formula & symmetry & system & method & remark & result \\
\hline
rhombohedral B$_{2}$NP & R3m & +2% biaxial strain in the (0001) plane & DFT-r2SCAN & - & V/N 9.1 Å3/atom \\
trigonal GaInN$_{2}$ & P3m1 & - & DFT (LDA) & - & hole effective mass (harmonic mean over directions) 0.150 m0 \\
2H-Ag & - & -1% uniaxial strain along [0001] & EAM (force field) & without LO-TO splitting & highest-frequency Γ mode without LO–TO splitting 172 cm⁻¹ \\
monoclinic NiSi$_{4}$Ta$_{3}$ & Pm & -1.5% biaxial strain in the (001) plane & RPBE & - & calculated band gap 0.00 eV \\
rhombohedral AlCdInO$_{4}$ & R3m & +2% uniaxial strain along [0001], other dimensions held & DFT-PBE & doubtful: the differences between the cells may be largely numerical noise or rounding & hole effective mass (harmonic mean over directions) 2.855 m0 \\
orthorhombic O$_{5}$Ta$_{2}$ & Pmmn & +1.5% uniaxial strain along [010] & DFT-PBE & doubtful: the cell may not be fully relaxed & unit-cell parameter c 3.891 Å; average nearest-neighbor distance ⟨d$_{NN}$⟩ 1.950 Å; distance from tantalum to the closest atom in its first coordination shell 1.925 Å; average transverse strain -0.535 % \\
orthorhombic PtSiW & Amm2 & - & SevenNet-l3i5 (machine-learned potential) & doubtful: it relaxed to a cell whose proportions differ from the given one's by over 8%; without LO-TO splitting & highest-frequency Γ mode without LO–TO splitting 496 cm⁻¹ \\
tetragonal EuIn$_{2}$Si$_{2}$ & P4mm & +2.4% uniaxial strain along [001] & WC & doubtful & near-Fermi-level density of states (DOS, window half-width ≈ 0.2 eV) 0.360 states/eV per atom; spin polarization near the Fermi level 43.41 % \\